{"formula": "a free-standing (111) film of 2 cation layers cut from polar orthorhombic (Pca21) ZrO2", "case": "polar axis c, with 4 H2O taken up on each face and 1 × (H⁺ taken off on the positive face and H⁺ added on the negative face) per 46 Å² cell", "xc": "r2SCAN+rVV10", "remark": "not checked against measurements", "average bond length d_avg of O coordinated to 3 metal atoms at the surface with negative polarization charge [Å]": 2.13, "mean QTAIM charge of O coordinated by 3 cations at the negative-polarization surface [e]": -1.32, "average bond length d_avg of O coordinated to 4 metal atoms at the surface with negative polarization charge [Å]": 2.18, "mean QTAIM charge of O coordinated by 4 cations at the negative-polarization surface [e]": -1.34, "⟨d(M–OH)⟩ for OH bound to 1 cation on the P− face [Å]": 2.19, "mean Bader charge on OH bonded to 1 cation at the negative polar face [e]": -0.69}
{"formula": "a free-standing (-101) film of 8 cation layers cut from monoclinic (P21/c) HfO2", "case": "with 1 H2O taken up on each face per 35 Å² cell", "xc": "r2SCAN+rVV10", "remark": "not checked against measurements", "average surface M–O_3c bond length [Å]": 2.09, "average Bader charge of 3-fold coordinated surface O [e]": -1.31, "mean d(M–OH) for surface OH bonded to 1 cation [Å]": 1.97, "net Bader charge averaged over surface OH units each bonded to 1 metal ion [e]": -0.65, "⟨M–OH⟩ bond length for surface OH shared by 2 metal centers [Å]": 2.18, "average Bader charge per surface OH group with 2 cation neighbors [e]": -0.67}
{"formula": "slab model of the tetragonal Hf0.5Zr0.5O2 (100) surface (P42/nmc, free-standing, 8 cation layers)", "case": "orientation given in the axes of a 3.6 × 3.6 × 5.2 Å cell, Hf planes alternating with Zr planes, both faces clean", "xc": "r2SCAN+rVV10", "remark": "not checked against measurements; the film left that phase as it relaxed, and what it became depends on the search", "average surface M–O_3c bond length [Å]": 2.15, "average Bader charge of 3-fold coordinated surface O [e]": -1.31}